Calculated properties

Calculations on an N atom (in C6H18HfN3; bonded to 2 C and Hf) of the adsorbed product of the step Hf(NMe2)4 → Hf(NMe2)3* + NMe2* on adsorbate-free Ir (111) facet (adsorbed at a surface density of 0.98 × 10¹⁴ per cm²) with r2SCAN on r2SCAN+rVV10 geometries (remark: the product may have lower forms; the hole is probably overscreened in this small cell) yield an atoms-in-molecules (AIM) charge on N with the core vacancy present and its charge counted of -1.19 e and an extra electrons in the adsorbate's Bader volumes with the core hole relative to the ground state (overestimate of charge transfer) of 0.69.

Calculations on an O atom (bonded to 4 In at 2.08 to 2.54 Å) in amorphous In-Ga oxide (In:Ga = 3:1) (defect-free, quenched sample 4) with LAK on r2SCAN geometries (remark: such values missed their lab check; a learned potential made the glass) yield a ¹⁷O quadrupole coupling C_Q (eQV_zz/h) of -1.87 MHz.

Calculations on one H2O molecule in Si2N2O with an amorphous structure (at one supercell's bottleneck, ringed by 7 Si, 5 N and 2 O atoms and centred 1.79 Å from the nearest atom of the empty host, with a closest H–O contact of 1.42 Å) with transition-state theory on r2SCAN+rVV10 (remark: not checked against measurements; a learned potential made the glass; for the intact gas, which may also react with the glass; uncertain by an order of magnitude or more; a real film may be far more permeable) yield a log₁₀ gas permeability in mol·m/(m²·s·Pa), that cell, dilute limit, 200 °C of -46.1, a log₁₀ gas permeability in mol·m/(m²·s·Pa), that cell, dilute limit, 400 °C of -37.3 and a log₁₀ gas permeability in mol·m/(m²·s·Pa), that cell, dilute limit, 900 °C of -28.3.

Calculations on ZrO2 (Pca2₁) ((001) film, εxx = εyy = -1%) with r²SCAN (remark: not checked against measurements) yield an a-axis lattice parameter of 5.233 Å, a lattice constant b of 5.021 Å and a unit-cell parameter c of 5.129 Å.

With GGA-PBEsol, we obtain for Cu/Rh(110) (single adatom) a shortest distance to an Rh atom at the most stable adsorption site of 2.45 Å, a Δz from the clean surface's topmost atom, at the most stable binding site of 1.17 Å, an atoms-in-molecules (AIM) charge at the lowest-energy site of 0.11 e and an abs(ms) of the adatom from Hirshfeld partitioning, lowest-energy adsorption site of 0.00 μ_B.

Calculations on a substrate-free SnO2 film (tetragonal rutile, P42/mnm) with (100) orientation and 6 layers of cations (both in-plane lattice parameters strained by +2%, bare faces) with LDA on r2SCAN+rVV10 geometries (remark: not checked against measurements) yield a surface formation energy (mean of both faces, relative to the equally strained crystal) of 1.5 J/m2, an energy relative to the bulk rutile (P42/mnm) phase without strain of 540.4 meV per cation, an energy of the equally strained crystal that it was cut from relative to the bulk rutile (P42/mnm) phase without strain of 32.2 meV per cation and an absolute difference in E_vac between the top and bottom surfaces of 0.00 eV.

Calculations on Al(C2H5)2Cp adsorbed on Al-terminated Al3Ta(110) with rev-vdW-DF2 (remark: this method missed its lab check on binding energies; some starts fell apart, so it may be short-lived) yield a harmonic free energy of adsorption at 10 Pa and 200 °C of 0.48 eV, a harmonic free energy of adsorption at 10 Pa and 300 °C of 0.76 eV and a harmonic free energy of adsorption at 10 Pa and 400 °C of 1.04 eV.

Calculations on SrNiGe2 [No. 63] (r²SCAN geometry, c < a < b setting) with r2SCAN + spin-orbit coupling yield a product of bulk resistivity and electron mean free path for current along a, with constant mean free path of 13.6 ×10⁻¹⁶ Ω m², a (ρ₀λ)_b, constant mean free path of 24.1 ×10⁻¹⁶ Ω m², a (ρ₀λ)_c, constant mean free path of 9.86 ×10⁻¹⁶ Ω m² and a ρλ product (constant mean free path, from the direction-averaged conductivity) of 13.8 ×10⁻¹⁶ Ω m².

With r2SCAN+rVV10, we obtain for a Cl atom (bonded to Mo, and to Cu of the surface; one of 2 alike) of intact adsorbed MoCl5 on adsorbate-free Cu (111) facet (adsorbed at a surface density of 1.14 × 10¹⁴ per cm²) a bonded Cl–Mo distance of 2.43 Å, a chlorine–copper bond distance to the surface of 2.33 Å and a height z (z = 0 at the top heavy atom of the adsorbate-free surface) of 2.3 Å.

Calculations on the reaction O-H* + Ru(PhEt)(Et-chd) → O-Ru(PhEt)(Et-chd·H)* (Ru(PhEt)(Et-chd) = (1-ethyl-1,4-cyclohexadiene)(ethylbenzene)ruthenium) at a full inhibitor layer of (dimethylamino)trimethylsilane (bound by SiMe3(NMe2) + H* → SiC3H9* + C2H7N; 2.8 per nm²) on a-SiO2 slab with 4.1 surface OH per nm² (surface cell area 1.45 nm²) with ωB97M-V//r2SCAN+rVV10 (remark: not checked against measurements; a higher saddle may lie on the way; a spectator ligand has slipped on or left its metal; an unconfirmed saddle; one patch of a glass that a learned potential made; the slab has a lower form) yield a transition-state energy relative to the separated reactants of 2.91 eV and an increase in TS energy caused by the inhibitor, relative to the uninhibited surface, each at its best site of 3.85 eV.

With CCSD(T)//ωB97X-D3(BJ), we obtain for the dissociation of gaseous Zn(O2CH) into Zn and O2CH (remark: not checked against measurements) a BDE(0 K) of 2.37 eV.

With RPBE//rev-vdW-DF2, we obtain for Sc(C2H4)Cl2/Al3Sc(111) with mixed Al/Sc termination (remark: the same calculation in rev-vdW-DF2 missed its lab check) a ΔEf [Sc(s), CH4(g), HCl(g), H2(g) reference] of -1.96 eV.

Calculations on H on O's site in a stack of monoclinic HfO2(010) between W(110) electrodes (1.5 Å from the electrode's outer plane at interface 1, at a site bonded to 1 Hf + 2 W, 9.4×10¹³ per cm²) with HSE (remark: one site in one model; includes another atom's leaving its site) yield a change in the electrode's Bader electron count caused by the defect of 0.47 and a QTAIM atomic charge of H of -0.57 e.

With a collision-limit estimate on PBE0-D3(BJ), we obtain for the gas-phase reaction ScCp3 → ScCp2 + Cp (remark: not checked against measurements) a common logarithm of an upper bound on the high-pressure-limit rate constant in s⁻¹ at 200 °C of -10.2, a common logarithm of an upper bound on the high-pressure-limit rate constant in s⁻¹ at 300 °C of -4.7 and a common logarithm of an upper bound on the high-pressure-limit rate constant in s⁻¹ at 400 °C of -0.9.

With DD-RSH-CAM, we obtain for chromium at an interstitial site (Cr_i) in anosovite-type tritantalum pentanitride (remark: a lower state may be missing; this method missed its lab check on levels) a zero-phonon energy for electron capture at a centre of charge +3 of 1.55 eV, a Franck–Condon shift for electron capture at charge +3 of 1.02 eV, an average phonon energy for electron capture in charge state +3 of 55 meV, a lower-bound Huang-Rhys factor for capture of an electron by the defect with charge +3 of 18.7 and a classical NMP barrier (e⁻ capture, initial charge state +3) of 0.07 eV.

Calculations on the reaction Ru(OH)* → Ru* + OH* on Ru(10-15) with harmonic transition-state theory on RPBE//rev-vdW-DF2 yield a log10 kf(200 °C) in s⁻¹ of 9.0, a log10 kf(300 °C) in s⁻¹ of 9.8, a log10 kf(400 °C) in s⁻¹ of 10.3 and a log10 of the reverse rate coefficient in s⁻¹ per surface site at 300 °C, for unit coverages of the reacting species of 7.9.

With r2SCAN+rVV10, we obtain for AlMe2Cl adsorbed on bare Co(0001) (coverage 1.19 per nm², intact) (remark: partly dissociated, with a bond stretched by over 18%; at best metastable, as a reacted form is lower in r2SCAN+rVV10) a shortest Cl_ads–Co_surf bond distance of 2.46 Å, a shortest Al_ads–Co_surf bond distance of 2.38 Å, a shortest C_ads–Co_surf bond distance of 2.11 Å, a shortest H_ads–Co_surf bond distance of 1.84 Å, a maximum adsorption-induced Al–C bond length change of 0.482 Å and a maximum adsorption-induced Al–Cl bond length change of 0.269 Å.

Calculations on adsorbed CF3COOH on a fluorinated α-Al2O3 (0001) surface carrying 15.3 bridging F atoms per nm² (coverage 0.73 × 10¹⁴ cm⁻², molecular state) with HSE06-D3//r2SCAN+rVV10 (remark: not checked against measurements) yield an adsorption energy E_ads (negative = exothermic) of -0.31 eV.

Calculations on the elementary step *OH → *H + *O on Mo(110) with optB88-vdW//rev-vdW-DF2 (remark: the same calculation in rev-vdW-DF2 missed its lab check) yield an ETS − EIS, with the adsorbed reactant as initial state of 0.70 eV.

With harmonic transition-state theory on optB88-vdW//rev-vdW-DF2, we obtain for the reaction CoH(PF3)2* → CoH(PF3)* + PF3* on Al/Co-terminated CoAl(110) (remark: the same calculation in rev-vdW-DF2 missed its lab check on barriers; a ligand is bound by another atom than usual; the program warned about an electronic state; no saddle, as the path falls straight to the products) a log10 of the reverse rate coefficient in s⁻¹ per surface site at 300 °C, for unit coverages of the reacting species of 8.8.

With HSE06 on r2SCAN geometries, we obtain for a Ga atom (with a share of the trapped electrons; neighbours O at 1.94, 2.01 and 2.05 Å; nearest metal In at 2.68 Å; 1.8 Å from the defect) at an O vacancy holding one H (charge -1; as H on metal; the missing O was bonded to 1 In and 2 Ga; nearest metals Ga at 1.8 Å, Ga at 1.8 Å, In at 2.1 Å, Ga at 3.6 Å and Ga at 3.6 Å) in amorphous indium gallium zinc oxide with an atomic ratio of In:Ga:Zn = 2:3:1 (remark: such values missed their lab check; a learned potential made the glass; it may ionize in a larger cell; metals trap two of the electrons, and in HSE06 such forms are almost never as stable as charge +1) a ⁷¹Ga QCC (C_Q) of -29.4 MHz and a ηQ of 0.47.

Calculations on a short-circuited Rh(111)/Hf0.5Zr0.5O2(001)/Rh(111) capacitor with a polar Pca2_1 film (8-cation-layer film, cation-ordered, fcc Rh electrodes strained to the film's lattice, monodomain, sharp interfaces, polarization referenced to the cubic fluorite phase) with r2SCAN+rVV10 (remark: not checked against measurements; the electrode is strained by up to 5.4%) yield a P⊥ (E = 0, mid-film structure, vs. cubic fluorite) of 59.3 μC/cm², an electric displacement D at the film center of 60.0 μC/cm² and an out-of-plane strain at the film center relative to bulk with the same in-plane lattice parameters of -0.3 %.

With r2SCAN + harmonic transition-state theory, we obtain for a regular Si-O bond near the interface of SiO2 on the polar faces of 4H-SiC (1.7 Å into the amorphous SiO2 from interface 1, the Si face, (0001), of 4H-SiC against SiO2, total charge 0, reaction: Si-O + H2 → Si-H + H-O) (remark: one path at one site in one model; only H's modes are counted; no tunnelling; not checked against measurements) a hydrogen/deuterium rate ratio of the forward reaction at 125 °C of 1.5, a hydrogen/deuterium rate ratio of the forward reaction at 400 °C of 1.8, a kH/kD for the reverse reaction at 125 °C of 3.3 and a kH/kD for the reverse reaction at 400 °C of 2.3.

Calculations on the loss of one H atom from adsorbed SiH3I to the Co/Si-terminated CoSi(100) surface, leaving SiH2I* and H* with rev-vdW-DF2 (remark: this method missed its lab check; it probably has a faster way to split) yield an ETS − EIS, with the adsorbed reactant as initial state of 0.30 eV and a transition-state energy relative to the gas-phase reactant of -1.74 eV.